First-principles data

| Compound | System | Functional | Remark | Result |
|---|---|---|---|---|
| the reaction H2* → 2 H* on Mo(321) precovered with 10.8 F per nm² | 1.11 nm² cell | r²SCAN+rVV10//rev-vdW-DF2 | not checked against measurements | ΔE_rxn (species adsorbed separately) -0.61 eV |
| reaction Al(CH3CH(CH2)CH3)(CH2CHCH2)* → Al(CH3CH(CH2)CH3)* + CH2CHCH2* on Al/Ir-terminated IrAl(110) | - | r²SCAN+rVV10//rev-vdW-DF2 | this method puts whole depositions too far uphill | ΔE_rxn (species adsorbed separately) -0.55 eV |
| otherwise hydrogen-covered silicon (001)-(2×1) surface | reaction BH3(g) → BH2* + H* (dissociative adsorption) at neighbouring atoms of two dimers in one row (bare Si and bare Si), surface supercell of 2.36 nm² | r²SCAN+rVV10 | not checked against measurements | overall reaction energy, from the separated reactants to the product -2.38 eV |
| SiO2 (amorphous, OH surface density 4.1/nm²) | etch step (*O)2SiF2 + NH3(g) → (*O)SiF2(NH2) + *OH (NH3 breaking the Si-O back bond; once the site has reacted with 1 HF), site: Si, initial bonds: F 1.57 Å, F 1.58 Å, O 1.59 Å, O 1.61 Å, bond broken: 1.59 Å, cell area: 1.45 nm² | rev-vdW-DF2//r²SCAN+rVV10 | not checked against measurements; one patch of a glass that a learned potential made; one site of one small amorphous model; other bonds change too; the surface is metastable, as it has a lower form | energy of the product state with respect to the non-interacting reactants -0.05 eV |
| dissociation of adsorbed Nb(CH3NCH2) into adsorbed Nb and adsorbed CH3NCH2 on the Si-terminated NbSi2(10-12) surface | - | rev-vdW-DF2 | this method puts whole depositions too far uphill; the surface itself rearranges | ΔE_rxn (species adsorbed separately) 0.29 eV |
| CH3N(ads) → CH3(ads) + N(ads) on Si-terminated TaSi2(10-12) | - | RPBE//rev-vdW-DF2 | not checked against measurements; the surface itself rearranges | ΔE_rxn (species adsorbed separately) -0.27 eV |
| surface reaction Si2H6* → SiH3SiH2* + H* on the Ni-terminated δ-Ni2Si(100) surface (axes b < a < c) | - | r²SCAN+rVV10//rev-vdW-DF2 | not checked against measurements; a bond is so stretched that an adsorbate may be little more than its pieces | ΔE_rxn (species adsorbed separately) -0.14 eV |
| amorphous Si3N4 surface terminated with 4.3 NH2 and 4.3 NH per nm² | etch step (*N)3Si(NH2) + HF(g) + H2O(g) → (*N)3SiF + H2O(g) + NH3(g) (HF replacing NH2, with H2O as the proton's relay), Si center with Si-N distances of 1.72, 1.75, 1.77 and 1.77 Å before reaction, 1.72 Å bond cleaved, 1.16 nm² simulation cell | HSE06-D3(BJ)//r²SCAN+rVV10 | not checked against measurements; its edge-sharing tetrahedra may be unusually reactive; one patch of a glass that a learned potential made; one site of one small amorphous model; the surface is metastable, as it has a lower form | overall reaction energy (isolated reactants to isolated products) -0.95 eV; energy of reaction from infinitely separated reactants to surface-bound products prior to desorption -1.90 eV; combined desorption energy of the two volatile products 0.95 eV |
| elementary step Rh(CH3)Cl2* + H* → RhCl2* + CH4* on Al/Rh-terminated RhAl(110) | - | rev-vdW-DF2 | this method puts whole depositions too far uphill | ΔE_rxn (species adsorbed separately) -0.44 eV |
| the reaction Mo(NH2)(CO)5* → Mo(CO)5* + NH2* on Mo/N-terminated β-Mo2N(001) | - | RPBE//rev-vdW-DF2 | this method puts whole depositions too far uphill | ΔE_rxn (species adsorbed separately) -1.14 eV |
| reaction AlH(CH3)2F(a) → AlH(CH3)2(a) + F(a) on Al-terminated γ-TiAl(110) | - | r²SCAN+rVV10//rev-vdW-DF2 | this method puts whole depositions too far uphill; the slab's lower magnetic state isn't used | ΔE_rxn (species adsorbed separately) 0.23 eV |
| Cu(111) (clean surface) | reaction HfCp(NMe2)3 → C11H22HfN3* + H* (by C-H scission; HfCp(NMe2)3 = (cyclopentadienyl)tris(dimethylamido)hafnium) at a full inhibitor layer of iodoethane (bound by EtI → C2H5* + I*; 2.7 per nm²), less one molecule per cell,, supercell area of 1.48 nm² | rev-vdW-DF2//r²SCAN+rVV10 | not checked against measurements; a product has no bond to the surface, and might desorb | reaction energy from the separated reactants to the adsorbed products -0.42 eV |
| reaction H2* → 2 H* on Ru(0001) precovered with 1.9 PhEt per nm² | 1.59 nm² cell, PhEt: ethylbenzene | RPBE//rev-vdW-DF2 | not checked against measurements; an adsorbed state may be short-lived | ΔE_rxn (species adsorbed separately) -1.02 eV |
| SiCl3N(CH3)2* → N(CH3)2* + SiCl3* on Si-terminated Mo5Si3(110) | - | rev-vdW-DF2 | not checked against measurements | ΔE_rxn (species adsorbed separately) -1.32 eV |
| NH3* + O* → NH2* + OH* step on the (211) surface of Rh | - | r²SCAN+rVV10//rev-vdW-DF2 | not checked against measurements; the slab's lower magnetic state isn't used | ΔE_rxn (species adsorbed separately) -0.56 eV |
| cyclo[C(CH2)CHCHCHCH](ads) + O(ads) → cyclo[C(CH2)CCHCHCH](ads) + OH(ads) on Pt(111) | - | rev-vdW-DF2 | not checked against measurements | ΔE_rxn (species adsorbed separately) 0.86 eV |